Calculated properties

According to LDA, 3R-MoS2 [R3m] has an effective mass of electrons of 0.61 m_e. Measurements on MoS2 (P63/mmc) find an electron mass of 0.85 m_e (approximate, electron-doped surface layer, density of order 1e13 cm-2, ARPES).
At the PBE+D3(BJ) level, a 2D form of BiSb5Te9 [Cm, no. 8] (2-layer-thick film) shows an effective mass of electrons of 0.09 m_e.
At the vdW-DF-cx level, Na2BrF [P4/mmm, no. 123] shows an effective mass of electrons of 0.42 m_e.
At the GLLB-SC level, Cd2AsPSe6 [R3, no. 146] shows an effective mass of electrons of 0.21 m_e.
According to LDA, TiGe2O6 [C2, no. 5] has an effective mass of electrons of 1.22 m_e.
At the PBEsol level, ordered K2Se1.5S1.5 [P1, no. 1] shows an effective mass of electrons of 0.48 m_e.
At the PBE level, a 2D form of BiPTa2O4S4 [Cm, no. 8] (2-layer-thick film) shows an effective mass of electrons of 0.66 m_e.
At the PBEsol level, ordered Hf0.25Zr0.75O2 [P1, no. 1] shows an effective mass of electrons of 1.39 m_e.
At the PBEsol level, SrCd3F8 [Pm-3m] shows an effective mass of electrons of 0.42 m_e.
At the r2SCAN level, ZrTiCl8 [P2] (remark: doubtful) shows an effective mass of electrons of 5.77 m_e.
According to PBEsol, Zn2SeTe [Pmn21] has an effective mass of electrons of 0.09 m_e.
At the r2SCAN level, a 2D form of α-molybdenum(IV) telluride (2-layer-thick film) (remark: doubtful) shows an effective mass of electrons of 0.54 m_e.